Calculated properties

We ran r2SCAN shifted to the HSE06 gap on wurtzite-stannite Cu₂HgGeS₄ and found that its index of refraction for a-polarized light (589 nm) is 2.95, its refractive index for 589 nm light polarised parallel to the b-axis is 3.06 and its c-axis refractive index at 589 nm is 3.08.
When Cd₃O₂S [No. 9] is calculated with r2SCAN shifted to the HSE06 gap, the c-axis refractive index at 589 nm is 2.27, the refractive index at 589 nm normal to the bc plane is 2.36 and the refractive index for 589 nm light polarised parallel to the b-axis is 2.37.
When SnGeS₂ [No. 11] is calculated with r2SCAN+rVV10 shifted to the HSE06 gap, the refractive index at 589 nm in a direction 15° from the a axis is 3.97, the refractive index at 16° from [001] at a wavelength of 589 nm is 4.17 and the refractive index for 589 nm light polarised parallel to the b-axis is 4.26.
When C₂₂H₁₆N₂O [No. 1] is calculated with r2SCAN+rVV10 shifted to the HSE06 gap, the refractive index at 589 nm in a direction 28° from the a axis is 1.87, the refractive index at 23° from [001] at a wavelength of 589 nm is 1.89 and the index of refraction at 589 nm along a principal axis tilted 31° from b is 1.98.
When BaPb4S5 [Immm] is calculated with r2SCAN+rVV10 shifted to the HSE06 gap, the index of refraction for a-polarized light (589 nm) is 3.91, the refractive index for 589 nm light polarised parallel to the b-axis is 4.04 and the c-axis refractive index at 589 nm is 3.74.
When (I₂)(AsF₆) [No. 12] is calculated with r2SCAN+rVV10 shifted to the HSE06 gap, the refractive index at 45° from [001] at a wavelength of 589 nm is 1.58, the refractive index for 589 nm light polarised parallel to the b-axis is 2.31 and the refractive index at 589 nm in a direction 30° from the a axis is 3.03.
When CsNaCdCl₄ [No. 11] is calculated with r2SCAN+rVV10 shifted to the HSE06 gap, the refractive index for 589 nm light polarised parallel to the b-axis is 1.65, the refractive index at 589 nm in a direction 11° from the a axis is 1.67 and the refractive index at 27° from [001] at a wavelength of 589 nm is 1.69.
When Li₂SrHfF₈ [No. 82] is calculated with r2SCAN shifted to the HSE06 gap, the ordinary-ray index of refraction at a wavelength of 589 nm is 1.48 and the c-axis refractive index at 589 nm is 1.49.
We ran r2SCAN shifted to the HSE06 gap on disodium tin trioxide [No. 12] and found that its index of refraction at 589 nm for light polarized perpendicular to the ab-plane is 1.76, its refractive index for 589 nm light polarised parallel to the b-axis is 1.81 and its index of refraction for a-polarized light (589 nm) is 1.81.
When RbFe(SeO₄)₂ [No. 150] is calculated with r2SCAN+U shifted to the HSE06 gap, the ordinary-ray index of refraction at a wavelength of 589 nm is 1.78 and the c-axis refractive index at 589 nm is 1.81.
When monoclinic CuF2 [P21/c] is calculated with r2SCAN shifted to the HSE06 gap, the refractive index at 589 nm normal to the bc plane is 1.57, the refractive index for 589 nm light polarised parallel to the b-axis is 1.67 and the c-axis refractive index at 589 nm is 1.70.
We ran r2SCAN+rVV10 shifted to the HSE06 gap on GaPH4Cl4 [I41/a] and found that its ordinary-ray index of refraction at a wavelength of 589 nm is 1.68 and its c-axis refractive index at 589 nm is 1.71.
When Na₃PrNd₂Te₆ [No. 12] is calculated with r2SCAN+rVV10 shifted to the HSE06 gap, the index of refraction at 589 nm for light polarized perpendicular to the ab-plane is 2.84, the refractive index for 589 nm light polarised parallel to the b-axis is 3.16 and the index of refraction for a-polarized light (589 nm) is 3.16.
When CeOBr₂ [No. 11] is calculated with r2SCAN+rVV10 shifted to the HSE06 gap, the refractive index at 5° from [001] at a wavelength of 589 nm is 2.79, the refractive index at 589 nm nearly parallel to a* is 3.07 and the refractive index for 589 nm light polarised parallel to the b-axis is 3.14.
We ran r2SCAN+rVV10 shifted to the HSE06 gap on AgSb₂ [No. 14] and found that its refractive index at 16° from [001] at a wavelength of 589 nm is 4.20, its refractive index at 589 nm in a direction 38° from the a axis is 4.61 and its refractive index for 589 nm light polarised parallel to the b-axis is 4.94.
When Ba₂EuCl₇ [No. 14] is calculated with r2SCAN+rVV10 shifted to the HSE06 gap, the refractive index at 589 nm nearly normal to the ab plane is 1.17, the refractive index for 589 nm light polarised parallel to the b-axis is 1.50 and the refractive index at 589 nm in a direction 7° from the a axis is 2.14.
When Li2SrSnSe4 [I-42m] is calculated with r2SCAN+rVV10 shifted to the HSE06 gap, the ordinary-ray index of refraction at a wavelength of 589 nm is 2.55 and the c-axis refractive index at 589 nm is 2.46.
We ran r2SCAN shifted to the HSE06 gap on NaTlS₂ [No. 166] and found that its ordinary-ray index of refraction at a wavelength of 589 nm is 3.08 and its c-axis refractive index at 589 nm is 2.89.
We ran r2SCAN+U shifted to the HSE06 gap on CaTi₄O₈ [No. 2] and found that its refractive index at 589 nm nearly normal to the ab plane is 1.87, its index of refraction at 589 nm along a principal axis tilted 21° from b is 2.17 and its refractive index at 589 nm in a direction 50° from the a axis is 2.68.
When C₁₆H₁₇N [No. 4] is calculated with r2SCAN+rVV10 shifted to the HSE06 gap, the refractive index at 21° from [001] at a wavelength of 589 nm is 1.71, the refractive index for 589 nm light polarised parallel to the b-axis is 1.75 and the refractive index at 589 nm in a direction 29° from the a axis is 1.82.
When KUTaO₆ [No. 74] is calculated with r2SCAN shifted to the HSE06 gap + SOC, the index of refraction for a-polarized light (589 nm) is 2.02, the refractive index for 589 nm light polarised parallel to the b-axis is 2.02 and the c-axis refractive index at 589 nm is 2.00.
When BaCdCl4 [P4/nbm] is calculated with r2SCAN+rVV10 shifted to the HSE06 gap, the ordinary-ray index of refraction at a wavelength of 589 nm is 1.77 and the c-axis refractive index at 589 nm is 1.79.
We ran r2SCAN+U shifted to the HSE06 gap on TlAc₂CoO₆ [No. 99] and found that its ordinary-ray index of refraction at a wavelength of 589 nm is 2.33 and its c-axis refractive index at 589 nm is 2.31.
When K₄Bi₂O₅ [No. 2] is calculated with r2SCAN shifted to the HSE06 gap, the refractive index at 589 nm in a direction 10° from the a axis is 1.93, the refractive index at 24° from [001] at a wavelength of 589 nm is 1.94 and the refractive index at 589 nm nearly normal to the ac plane is 2.00.